formula, space group, case, method, remark, result, expt.
monoclinic GaScSb2S6, Pm, -, PBEsol, -, calculated band-gap energy 0.78 eV, -
trigonal B4P3Sb, P3m1, +1% axial strain along [1-100] at fixed cross-section, PBEsol, -, total energy per atom referenced to zero strain 1.201 meV/atom; σ_uniaxial (tensile > 0) 3.090 GPa, -
hexagonal Al3AuCa3Si2, P-62m, -, MACE-MPA-0 (machine-learned potential), without LO-TO splitting, highest optical phonon frequency at Γ 278 1/cm, -
trigonal Al2MoTi3, P-3m1, -, EAM (force field), without LO-TO splitting, highest optical phonon frequency at Γ 272 1/cm, -
tetragonal Ga2AlPAs2, I-4m2, uniaxial strain ε = +3% along [100], TPSSh, -, "calculated direct gap Eg,dir 1.800 eV", -
orthorhombic CaSrBa2Se4, Cmmm, -, LDA, -, formation energy per atom -2.04 eV/atom, -
monoclinic PtEu4, P2/m, -, PBEsol, -, net spin moment 5.76 μB per atom, -
MgHf2Sn, P4/mmm, -, PET-OMAD-S (machine-learned potential), -, arithmetic mean of the Voigt and Reuss shear moduli 37.50 GPa; E_VRH 98.49 GPa; second-order elastic constant C11 104.3 GPa; second-order elastic constant C12 83.69 GPa; second-order elastic constant C13 71.59 GPa; second-order elastic constant C33 129.0 GPa, -
Al3InSe8, Cm, -, rVV10, doubtful, effective mass of electrons 0.73 m0, -
triclinic In2K2SiGe3O12, P1, -, HSE06, -, effective mass of electrons 0.37 m0, -
orthorhombic Y2B3C, Imm2, -, r2SCAN+SOC, -, D(E) averaged from about 0.2 eV below to about 0.2 eV above EF 0.222 states/eV per atom, -
W2SiGe3, C2, -, vdW-DF3-opt2, -, calculated band-gap energy 0.00 eV, -
HfZrCu2, P4mm, -, PBEsol, -, cell volume per atom 16.6 A^3/atom, -
tetragonal Pb2NiZnY, I-4m2, -, PBEsol, without LO-TO splitting, highest optical phonon frequency at Γ 176 1/cm, -
triclinic NbLiO3, P-1, -, HSE06+BSE, -, binding energy E_bind of the lowest momentum-direct exciton 1.087 eV; lowest bright exciton energy 4.141 eV; real part of the complex refractive index at 589 nm with excitonic effects 2.174, NbLiO3 (R3c): refractive index = 2.31 (average index)
hexagonal HfGe, P63/mmc, -, r2SCAN, -, "D(E) averaged from about 0.2 eV below to about 0.2 eV above EF 0.127 states/eV per atom; Drude ħω_p (rms average over x, y and z) 2.752 eV; ħω_p,c 3.243 eV; directionally averaged resistivity–mean free path product 47.44 10⁻¹⁶ Ω m²; basal-plane resistivity scaling figure of merit (ρ0λ) 56.53 10⁻¹⁶ Ω m²; ρλ along the c-axis 35.90 10⁻¹⁶ Ω m²", -
rhombohedral CrPbF6, R-3, with the lattice vectors of CaCrF6, MS-B86bl, -, calculated band-gap energy 0.00 eV, -
monoclinic GeSe2O8, C2/m, -, r2SCAN+rVV10, -, effective mass of electrons 0.54 m0, -
monoclinic AlAsO4, P21, with the lattice vectors of AlPO4, SCAN, -, calculated band-gap energy 5.01 eV, -
hexagonal Ag2ZnPt, P-6m2, with the lattice vectors of PtAuAg2, r2SCAN+SOC, doubtful, Fermi-surface average of vF 8.270 10⁵ m/s, -
orthorhombic GaBPSb, I212121, -, revTPSS, doubtful: it includes the strain energy of another functional's geometry, formation energy per atom 0.06 eV/atom, -
tetragonal ZnCd4S5, I-4m2, -, r2SCAN+SOC, -, cell volume per atom 24.1 A^3/atom, -
trigonal HgCd2SeTe2, P3m1, -, PET-OMAD-S (machine-learned potential), -, "lowest optical-branch frequency at the BZ center (negative for an imaginary mode) 21.56 1/cm; lattice thermal conductivity at 300 K, averaged over x, y and z 1.193 W/(m·K); 300 K lattice thermal conductivity (LTC) transverse to the c axis 1.322 W/(m·K); phonon thermal conductivity along the c-axis at 300 K 0.934 W/(m·K); direction-averaged lattice contribution to the thermal conductivity at 300 K with every element isotopically pure 1.198 W/(m·K)", -
Cu3Hg2In3Te8, P-4, -, SevenNet-l3i5 (machine-learned potential), -, second-order elastic constant C44 23.00 GPa; polycrystalline Poisson's ratio ν (Hill average) 0.322; polycrystalline P-wave velocity 3.123 km s⁻¹; vt (polycrystal) 1.600 km s⁻¹; Debye temperature from elastic constants 167.1 K, -
CrFe2I6, C2/m, -, r2SCAN+rVV10, -, D(E) averaged from about 0.2 eV below to about 0.2 eV above EF 0.365 states/eV per atom; degree of spin polarisation around EF 50.15 %; maximum site-projected spin moment 3.729 μ_B, -
KSbS, P21/m, -, PBEsol, -, bulk modulus B0 16 GPa, -
tetragonal RuTi2Zr, P4/mmm, -, HISS, -, D(E) averaged from about 0.2 eV below to about 0.2 eV above EF 0.740 states/eV per atom; Fermi-surface average of vF 3.620 10⁵ m/s, -
rhombohedral Sr2NF, R-3m, with the lattice vectors of Ba2NF, PBEsol, -, "calculated direct gap Eg,dir 1.194 eV", -
hexagonal Ti6SeO5, P-62m, under biaxial strain of +2% in the (10-10) plane, r2SCAN, without LO-TO splitting, highest optical phonon frequency at Γ 458 1/cm, -
tetragonal ZnBeSi2Sb4, I-4, -, PET-MAD-S 1.6 (machine-learned potential), -, arithmetic mean of the Voigt and Reuss shear moduli 34.69 GPa; E_VRH 87.01 GPa; second-order elastic constant C11 89.69 GPa; second-order elastic constant C12 43.23 GPa; second-order elastic constant C13 43.20 GPa; second-order elastic constant C33 92.40 GPa, -
orthorhombic TiZr2N3, Immm, -, SOGGA, -, formation energy per atom -1.91 eV/atom, -
trigonal CoP2O6, P-31m, with the lattice vectors of CoAs2O6, r2SCAN, -, lowest optical-branch frequency at the BZ center (negative for an imaginary mode) 127.0 1/cm, -